compound, symmetry, system, functional, remark, result
lead bromoiodide, "Pnma, orthorhombic", I vacancy, r2SCAN+rVV10 with HSE06 band edges, further charges may be stable, emission FWHM at 300 K for hole capture in charge state 0 0.57 eV
HfO2, Pca21, Mg on Hf's site next to Sc on Hf's site, HSE06, the host may rearrange around Mg_Hf(0), Eb (positive means attraction) for Mg(Hf)× + Sc(Hf)′ ⇌ (Mg(Hf)–Sc(Hf))′ 0.82 eV
wurtzite beryllium monoxide, "P6_3mc, hexagonal", B at the Be position neighboring B at the Be position, r2SCAN, B_Be–B_Be(-6) has rearranged away from the named sites; some electrons of B_Be–B_Be(-6) may be the host's own; B_Be–B_Be(-6) may not be converged, Eb (positive means attraction) for B(Be)′′′ + B(Be)′′′ ⇌ (B(Be)–B(Be))′′′′′′ 1.42 eV
potassium protactinium tin sulfide K3PaSn2S6, "C2/m, monoclinic", "Sn-on-K antisite, on the 4g position, fractional coordinates 0, 0.32, 0", r2SCAN+rVV10 with HSE06 band edges, further charges may be stable, emission FWHM at 300 K for hole capture in charge state 0 0.38 eV